Calculated properties

| compound | symmetry | case | method | remark | result |
|---|---|---|---|---|---|
| amorphous Ga-Zn-O with Ga:Zn = 1:5 | - | 60 Zn atoms, defect-free, quenched sample 5 | DFT (r2SCAN) | not checked against measurements; a learned potential made the glass | initial-state contribution to the zinc 1s binding-energy shift, averaged over the 52 atoms bonded to 4 O and referenced to the average of all zinc atoms 0.00 eV; initial-state contribution to the zinc 1s binding-energy shift, averaged over the 6 atoms bonded to 5 O and referenced to the average of all zinc atoms -0.18 eV |
| amorphous In-Ga-O with In:Ga = 3:1 | - | O atom (bonded to 3 In and 1 Ga; 3.03 Å from the defect) at an O vacancy (charge 0; the missing O was bonded to 4 In; nearest metals In at 1.7 Å, In at 2.3 Å, In at 2.6 Å, In at 2.7 Å and Ga at 2.9 Å) | DFT (r2SCAN) | such values missed their lab check; a learned potential made the glass; it may ionize in a larger cell | oxygen-17 quadrupolar coupling C_Q 1.83 MHz; η (EFG) 0.49 |
| substrate-free Hf$_{0.5}$Zr$_{0.5}$O$_{2}$ film with a thickness of 6 cation layers, cut parallel to the (010) plane of the polar Pca21 crystal | - | polar axis c, Hf and Zr in alternate planes, with 1 × (O replaced by 2 F) on each face per 27 Å² cell | LDA on r²SCAN+rVV10 geometries | not checked against measurements; the bare film is only metastable | reaction energy relative to the bare film per O replaced by 2 F, consuming HF and releasing H$_{2}$O (negative if favorable) -2.614 eV |
| Zn$_{2}$SnO$_{4}$ (P$_{4122}$) with a 3.12% Hf fraction on the Zn sublattice (7.7×10²⁰ cm⁻³) | - | periodic array of neutral dopants, site beside 6 O, at the undoped r2SCAN lattice, no spin-orbit coupling | LAK on r²SCAN geometries | not checked against measurements | ratio of free-electron concentration to dopant concentration 2 |
| non-polar orthorhombic (Pbcn) HfO2 with S on 3.12% of the anion sites | - | stress-free, Hf32O62S2 cell | DFT-LDA | not checked against measurements | total energy difference with respect to the polar Pca2_1 polymorph 88.7 meV per formula unit |
| bare RuAl(110) | - | ordered monolayer of the phosphonic acid C11H25O3P (R-PO(OH)2 → RPO3H* + ½ H2, R = undecyl), 3.19 molecules per nm², 2 per cell | optB88-vdW on rev-vdW-DF2 geometries | not checked against measurements; r2SCAN+rVV10's magnetism here may be an artefact; noisy by about 0.05 eV | work function Φ of the uncoated substrate 4.92 eV |
| reaction TiCpCl3* → Ti(cyclo[CCHCHCHCH])Cl3* + H* on Al-terminated γ-TiAl(110) precovered with 7.3 CH3 per nm² | - | 1.37 nm² cell | harmonic transition-state theory on r²SCAN+rVV10//rev-vdW-DF2 | the same calculation in rev-vdW-DF2 missed its lab check on clean surfaces' barriers; the barrier may be too high, as the path starts above the reactants' lowest state; the surface itself rearranges; counts from the reactant's rearranged layer; the top may be too high, as its layer is in a higher form than the reactant's; a lower path, on which other bonds change too, may exist; the slab's lower magnetic state isn't used; may be too fast, as any rise to the separated fragments isn't counted | log10(s$_{r}$) at 300 °C, with s$_{r}$ the reactive sticking coefficient without blocking by the layer -18.5 |
| reaction Ru(C2H5)Cp(CO)2* + H* → Ru(C2H5)(CO)2* + CpH* on Ru(10-11) | - | - | r²SCAN+rVV10//rev-vdW-DF2 | this method puts whole depositions too far uphill | energy of reaction with all species adsorbed separately -1.01 eV |
| hafnium disilicide (HfSi$_{2}$) | Cmcm | interstitial N atom | DFT (PBEsol) | not checked against measurements | E$_{f}$ − E$_{f}$,min for N sites, Hf-rich limit bounded by zero native defect formation energy 0.73 eV; E$_{f}$ − E$_{f}$,min for N sites, Si-rich limit bounded by zero native defect formation energy 1.21 eV; formation energy above that of the most favorable N site, for chemical potentials at the middle of their allowed range 0.12 eV |
| substitutional Cl on the O site in amorphous In-Ga-O (In:Ga = 1:5) | - | at an O site originally bonded to Ga at 1.85 Å, Ga at 1.90 Å, Ga at 1.91 Å, Fermi level at the conduction band minimum, against ½Cl2 and ½O2 | DD-PBE0 | a learned potential made the glass; not checked against measurements; one site in one model; includes a lasting rearrangement of the glass | E$_{form}$, charge state +1 3.96 eV; E$_{form}$, charge state -1 4.14 eV |
| Fe_3 on O-terminated TiN(111), O filling every site of the next N layer | - | unreacted with the surface | r²SCAN+rVV10 | this method missed its lab check; rests on an intact structure that is metastable against reacting with the surface; an idealized termination | E(heaped or upright) − E(flat-lying) 0.22 eV |
| IGZO (InGaZnO$_{4}$) | P2/m | Si on the Ga site adjacent to a Ga vacancy, with its cations ordered, net spin 1 μB at charge -1 and 0 μB at charge -2, in a metastable form at charge -1 | DFT (r2SCAN) | one charge is never the lowest (negative U); such values missed their lab check | PL FWHM (0 K, electron capture, initial charge -1) 0.38 eV |
| adlayer of atomic Cu on Al/Cu-terminated θ-CuAl2(101) | - | 1.41 nm² cell | optB88-vdW//rev-vdW-DF2 | not checked against measurements; the surface itself rearranges | average formation energy per adsorbate with respect to solid Cu, 6.4 adsorbates/nm² -0.11 eV; average formation energy per adsorbate with respect to solid Cu, 23.4 adsorbates/nm² 0.08 eV |
| rutile titania | P4$_{2}$/mnm | Ir on the Ti site, charge 0, spin 1/2, about C2h symmetry, nucleus: O with 3 Ti at 1.94 to 1.99 Å, 4.08 Å from the atom with the most spin, mean of 4 alike | r²SCAN on HSE06 geometries | in a test radical the isotropic part was over 25% off the all-electron value | ¹⁷O A$_{iso}$ -0.93 MHz; ¹⁷O dipolar hyperfine coupling T (A∥ = a$_{iso}$ + 2T) -0.72 MHz |
| Ir(111), with a quarter layer of O in fcc hollows (2×2) | - | C atom (bonded to 3 H and Al) of intact adsorbed AlMeCl2, coverage 0.98 per nm² | r²SCAN ΔSCF on r²SCAN+rVV10 geometries | not checked against measurements; at best metastable, as a reacted form is lower | core-level C 1s binding-energy shift (relative to C bonded to 3 H and Al in gaseous AlMeCl2, after adding the adsorbate-free surface's work function) -1.94 eV; initial-state part of the C 1s shift (relative to C bonded to 3 H and Al in gaseous AlMeCl2, after adding the adsorbate-free surface's work function) -0.46 eV; final-state (screening) part of the C 1s shift (relative to C bonded to 3 H and Al in gaseous AlMeCl2, after adding the adsorbate-free surface's work function) -1.48 eV |
| cubic yttria | - | Ga on the Y site adjacent to an Y vacancy, in the lowest form on its migration path | DFT (PBEsol) | a rival form or path lies close; not checked against measurements | minimum eigenvalue of the elastic dipole tensor P(q = -3), electron chemical potential at the VBM (positive for a defect that expands the host) -2.5 eV; median eigenvalue of P$_{ij}$ for q = -3 and E$_{F}$ = E$_{v}$ (positive = lattice expansion) 5.9 eV; maximum eigenvalue of the elastic dipole tensor P$_{ij}$ for q = -3 and E$_{F}$ = E$_{VBM}$ (positive = expansive) 15.6 eV |
| a-InGaZnO (In:Ga:Zn = 3:1:2) | - | O atom (bonded to 2 In and 2 Zn; 2.93 Å from the defect) at an O vacancy (charge 0; the missing O was bonded to 3 In; nearest metals In at 1.9 Å, In at 1.9 Å, In at 2.3 Å, Zn at 3.5 Å and Zn at 3.5 Å) | HSE06 on r²SCAN geometries | such values missed their lab check; a learned potential made the glass | oxygen-17 quadrupolar coupling C_Q 2.80 MHz |
| a-InGaZnO (In:Ga:Zn = 1:4:1) | - | O atom (bonded to 1 In and 2 Ga; 2.95 Å from the defect) at an O vacancy (charge +2; the missing O was bonded to 3 Ga; nearest metals Ga at 2.4 Å, Ga at 2.7 Å, Ga at 2.9 Å, Ga at 3.3 Å and Ga at 3.5 Å) | LAK on r²SCAN geometries | such values missed their lab check; a learned potential made the glass | oxygen-17 quadrupolar coupling C_Q 4.80 MHz |
| interstitial O near the SiO$_{2}$/4H-SiC interfaces on both polar faces (model 3) | - | 5.6 Å into the 4H-SiC from interface 1, the Si face, (0001), of 4H-SiC against SiO2, bonded to 1 C + 2 Si at charge +2, bonded to 4 Si at charge -2 | hybrid DFT (HSE06) | one site in one model; its depth differs with its charge; this method missed its lab check | effective electron correlation energy, U_eff, of the defect in charge state +1 0.53 eV |
| pre-reaction complex of the gas-phase protolysis Ta(NH$_{2}$)$_{2}$F$_{3}$ + NH$_{3}$ → Ta(NH$_{2}$)$_{3}$F$_{2}$ + HF | - | singlet | ωB97X-D3(BJ) | - | scissile Ta–F bond distance 1.93 angstrom; MBO of the Ta–F bond that breaks in the reaction 0.90; scissile H–N bond distance 1.02 angstrom; MBO of the H–N bond that breaks in the reaction 0.96; Ta–N distance (bond formed in the reaction) 2.37 angstrom; Mayer bond order for the tantalum–nitrogen bond established in the course of the reaction 0.38 |
| gas-phase ligand exchange Ti(CH3)2CpCl + Al(CH3)3 → Ti(CH3)3Cp + Al(CH3)2Cl | - | - | r²SCAN-D4//ωB97X-D3(BJ) | not checked against measurements | H(products) − H(reactants) at 298 K 34.5 kJ/mol |
| gas-phase ligand exchange Rh(EtCp)(chd) + AlCl3 → Rh(chd)Cl + Al(EtCp)Cl2 | - | chd: 1,3-cyclohexadiene | ωB97M-V//ωB97X-D3(BJ) | - | κ$_{Eck}$ at 100 °C for the highest-lying TS 1; κ$_{Eck}$ at 200 °C for the highest-lying TS 1; κ$_{Eck}$ at 300 °C for the highest-lying TS 1; κ$_{Eck}$ at 400 °C for the highest-lying TS 1 |
| HfSiO4 | I41/amd | Si on Hf's site, net spin 1 μB at charge -1 and 0 μB at charge -2 | HISS | such values missed their lab check | emission FWHM at 0 K for hole capture in charge state -2 0.71 eV |
| As_Se defect in a free-standing 1T-HfSe$_{2}$ monolayer | - | - | r²SCAN+rVV10 | depends on the cell's size; a lower bound, as the guest's own compounds aren't counted; not checked against measurements | formation enthalpy of the neutral defect in the Hf-rich limit, with the As chemical potential set by solid As 0.18 eV; formation enthalpy of the neutral defect in the Se-rich limit, with the As chemical potential set by solid As 2.38 eV |
| monoclinic hafnia | P2$_{1}$/c | Sn on the Hf site adjacent to an O interstitial, charge -1, spin 1/2, about C1 symmetry, nucleus: Hf with 8 O at 2.06 to 2.32 Å, 2.1 Å from the atom with the most spin | hybrid DFT (HSE06) | this charge is never the stable one | spin-up minus spin-down electron count in the atom's Voronoi cell -0.016 electrons; PAW-sphere s spin population of the atom -0.001 electrons; integrated p spin density inside the atomic PAW sphere -0.001 electrons; d-projected spin magnetization within the atom's PAW sphere -0.016 electrons |
| Si(100)-(2×1), with one H on each dimer atom | - | reaction Si-H* + Ta(NMe2)5 → Si-NMe2* + TaH(NMe2)4 (ligand's swap with surface hydrogen), 1.18 nm² cell | r²SCAN+rVV10 | so low a frequency is only rough | transition-state ν$_{imag}$ (lower bound) 98 cm⁻¹ |
| 2H-WSe2 | P63/mmc | Re on W's site next to interstitial H, 2H polytype, at the measured lattice, charge 0 | DFT (r2SCAN) | - | average partial charge from Bader analysis of 4 selenium atoms 2.2 Å away from the defect center -0.47 e; average partial charge from Bader analysis of 2 tungsten atoms 2.6 Å away from the defect center 1.17 e; average partial charge from Bader analysis of 2 tungsten atoms 3.4 Å away from the defect center 1.13 e; average partial charge from Bader analysis of 2 selenium atoms 3.4 Å away from the defect center -0.45 e; average partial charge from Bader analysis of 2 selenium atoms 3.5 Å away from the defect center -0.48 e; average partial charge from Bader analysis of 2 tungsten atoms 4.1 Å away from the defect center 1.08 e |
| hydroxylated ($\bar{1}$11) face of monoclinic-phase ZrO$_{2}$ bearing 4.5 bridging OH groups per square nanometer | - | C atom (bonded to 3 H and Al; C-Al 1.99 Å) of intact adsorbed AlMe2(OiPr), coverage 0.75 per nm² | PBEsol ΔSCF on r²SCAN+rVV10 geometries | its lab check passed, but had no case like this; a bond of the surface opens | C 1s core-level binding energy (CLBE, from the surface's pre-adsorption vacuum level, aligned to one measured peak) 288.12 eV |
| polar Pca2₁ phase of Hf$_{0.5}$Zr$_{0.5}$O$_{2}$ with 6.25 cat.% Ca and compensating vacancies on 3.12% of O sites | - | (001) film at -2% biaxial strain, one quasi-random Hf15Zr15Ca2O62 cell, lowest unconstrained path found for polarization reversal in 32 formula units | DFT-LDA | not checked against measurements; the path passes a structure below both polar states | polarization switching barrier 19.2 meV per formula unit |
| initially bare InP(110), after adsorbing 10.9 Br per nm² | - | reaction Br(g) → Br(surface), 1.47 nm² cell | r²SCAN+rVV10 | this method missed its lab check on metals; a rebuilt layer, which a real surface needn't reach | mean reaction energy between zero coverage and this coverage -2.60 eV |
| boron nitride (BN) | - | recoiling B atom, hexagonal BN structure, bonded to 3 N, 192-atom cell at 0 K, at r2SCAN+rVV10's lattice, kicked along [0.82 0.18 -1 0.92], 69° from pointing at a bonded neighbour, on a line that passes 0.7 Å from the B atom 4.3 Å ahead | r²SCAN molecular dynamics | not checked against measurements; from the kinematics of one head-on collision with a free atom | minimum incident H ion energy to transfer the threshold displacement energy (any surviving defect) 110 eV; minimum incident He ion energy to transfer the threshold displacement energy (any surviving defect) 43.4 eV; minimum incident B ion energy to transfer the threshold displacement energy (any surviving defect) 34.2 eV; minimum incident F ion energy to transfer the threshold displacement energy (any surviving defect) 37.0 eV; minimum incident Ar ion energy to transfer the threshold displacement energy (any surviving defect) 51.0 eV; minimum incident As ion energy to transfer the threshold displacement energy (any surviving defect) 77.6 eV |
| CdMg$_{3}$Te$_{4}$ | P$\bar{4}$3m | Nb on the Cd site, an ordered alloy | r²SCAN+rVV10 | - | Bader charge on Nb for defect charge state q = +2 1.38 e; Bader charge on Nb for defect charge state q = +1 1.24 e; Bader charge on Nb for defect charge state q = 0 1.03 e |